First-principles data

| formula | system | theory | remark | shortest bond length Zr-Cl [Å] | longest bond length Zr-Cl [Å] | shortest bond length Zr-W (to the surface) [Å] | longest bond length Zr-W (to the surface) [Å] | height above the adsorbate-free surface's top heavy atom [Å] |
|---|---|---|---|---|---|---|---|---|
| adsorbate-free W (110) facet | Zr atom (bonded to 4 Cl, and to 4 W of the surface) of intact adsorbed ZrCl4, surface concentration Γ = 0.88 nm⁻² | r²SCAN+rVV10 | partly dissociated, with a bond stretched by over 18% | 2.50 | 2.94 | 2.74 | 3.12 | 2.3 |